Calculated properties

## B2AsSb in R3m, +2.4% biaxial strain in the (0001) plane, other dimensions held
r²SCAN results
calculated smallest direct gap: 1.114 eV

## C40 WSi₂
evGW@r²SCAN results
remark: doubtful: the gap is so narrow that the bands may be crossed or inverted
calculated smallest direct gap: 0.806 eV

## Cd3S2Se in R3m
HSE06 results
calculated smallest direct gap: 1.675 eV

## Ga₃NAs₂ in I4̄m2, biaxially strained by +0.5% in the (001) plane
r²SCAN0 results
calculated smallest direct gap: 1.127 eV

## BaGa2O4 in P6322, on the lattice of BaAl2O4
HSE06 results
calculated smallest direct gap: 4.862 eV

## CsBrF₆ in R3̄m, biaxially strained by +1.5% in the (112̄0) plane
r²SCAN+D4 results
calculated smallest direct gap: 4.223 eV

## In₄AlP₃Sb₂ in Imm2
HISS results
calculated smallest direct gap: 1.109 eV
directionally averaged hole effective mass (harmonic mean): 0.190 m0

## Cu2ZnGeS3Te in Cm, +1.5% shear strain between [001] and [010]
HISS+SOC results
calculated smallest direct gap: 1.734 eV
elastic strain energy: 0.570 meV/atom
shear component of the stress tensor: 0.591 GPa

## In₂Al₃As₅ in I4̄m2, at a pressure of 2 GPa
r²SCANh results
calculated smallest direct gap: 2.082 eV

## Cd₃ZnS₃Te in P3m1
r²SCAN results
calculated smallest direct gap: 0.189 eV

## BaMgO₂ in P3₁21
HSE06 results
calculated smallest direct gap: 4.937 eV

## BeZnSe₂ in Pmn2₁
HISS results
calculated smallest direct gap: 3.719 eV